Calculated properties

| Crystal | Space group | System | Method | Remark | κ_lat at 300 K with the defect modeled as a pure force-constant perturbation [W/mK] |
|---|---|---|---|---|---|
| 4H-SiC | P63mc | H on C's site, 4H polytype, quasi-cubic (k) C site, charge +1, H relaxed off the site, no free-carrier scattering, 1e20 defects/cm³, averaged over directions | PBEsol (partly with r2SCAN force constants) + T-matrix and Boltzmann transport | the same calculation in r2SCAN missed its lab check on dopants that give free carriers; the defect's scattering is probably a little low; from a small supercell, whose images affect the defect strongly; rough, as an atom is too loosely held to be harmonic | 113 |